With Pollmann-Büttner model on r2SCAN+rVV10, with the ions' screening, we obtain for Tl<sub>3</sub>RbBr<sub>4</sub> (Im-3m) a binding energy of the direct exciton with the ions' screening of 0.0213 eV and a radius of the direct exciton with the ions' screening of 19.5 Å.